First-principles data

| formula | space group | theory | result |
|---|---|---|---|
| ordered ZrPdCuIn0.5Ga0.5 | P-4m2 | r2SCAN meta-GGA | highest nuclear quadrupole resonance frequency of gallium 0.877 MHz |
| Cs3Ge2Cl9 | P3m1 | r2SCAN+rVV10 | first-neighbor distance r(Ge–Cl) 2.30 angstrom; first-neighbor distance r(Cs–Cl) 3.59 angstrom |
| UAc2Tl3Te6 | C2/m | r2SCAN+rVV10 | electron density-of-states effective mass 1.6 mₑ; effective density of states in the conduction band at 300 K 5.1e+19 cm⁻³; energy of the next same-spin conduction band above the lowest conduction band 0.02 eV; hole effective mass mh* 29 mₑ; hole DOS effective mass 11 mₑ; Nv at 300 K 9.8e+20 cm⁻³ |
| PtLa8P3Te4 | R-3m | r2SCAN+rVV10 | P 3p-band center vs. EF (occupied states) -2.55 eV; Te 5s PDOS per atom integrated over occupied states 1.6; Te 5s-band center vs. EF (occupied states) -11.75 eV; Te 5p PDOS per atom integrated over occupied states 4.4; Te 5p-band center vs. EF (occupied states) -3.44 eV |
| NiLa4B14 | P4/mnc | r2SCAN meta-GGA | ε″ (interband, 3 eV) 9.8; ε″ (interband, 5 eV) 8.3 |
| ordered K0.625Na0.375Br | R-3m | r2SCAN+rVV10 | me* 0.37 mₑ |
| KLiMg2Br6 | C2/c | r2SCAN+rVV10 | EFG tensor eigenvalue Vzz for K -1.42 ×10²¹ V/m²; EFG asymmetry parameter η at the K site 0.18; abs(CQ) for K 2.08 MHz; highest nuclear quadrupole resonance frequency of potassium 1.04 MHz; EFG tensor eigenvalue Vzz for Li -0.062 ×10²¹ V/m²; EFG asymmetry parameter η at the Li site 0.21 |
| nickel(II) perrhenate (NiRe2O8) | C2/m | r2SCAN+U+rVV10 | abs(CQ) for Re 370 MHz; highest nuclear quadrupole resonance frequency of rhenium 98.0 MHz |
| ScAgZn6 | P-6m2 | r2SCAN meta-GGA | nearest-neighbour Zn–Zn distance 2.68 angstrom; first-neighbor distance r(Sc–Zn) 2.77 angstrom; first-neighbor distance r(Ag–Zn) 2.80 angstrom |
| SiSe | C2 | r2SCAN+rVV10 | CIELAB lightness L* 55; colour parameter a* 0.00; CIELAB yellow-blue coordinate b* -1; CIE 1976 a,b chroma 1 |
| KLiSeO3·2H2O | P1 | r2SCAN meta-GGA | E above hull 7 meV/atom; crystal binding energy relative to isolated atoms 3.72 eV atom⁻¹; density 2.39 g cm⁻³ |
| SnCaGe2O6 | C2/c | r2SCAN meta-GGA | average Bader charge of Ca 1.64 e; average Bader charge of Sn 1.46 e; average Bader charge of Ge 2.45 e; average Bader charge of O -1.34 e |
| TiRu2Si | P4/mmm | r2SCAN meta-GGA | first-neighbor distance r(Ru–Si) 2.58 angstrom; first-neighbor distance r(Ru–Ti) 2.58 angstrom |
| ordered Mg0.5Cd0.5NpO4 | Cmmm | r2SCAN meta-GGA | first-neighbor distance r(Np–O) 1.92 angstrom; first-neighbor distance r(Mg–O) 2.12 angstrom; first-neighbor distance r(Cd–O) 2.18 angstrom |
| RhNiCoCr | Pmmm | r2SCAN meta-GGA | average Bader volume of Cr 9.9 Å³; average Bader volume of Co 11.2 Å³; average Bader volume of Ni 11.7 Å³; average Bader volume of Rh 15.7 Å³ |
| NaPuO(AsO4) | C2/c | r2SCAN meta-GGA | hole mass parallel to the c-axis 1.9 mₑ |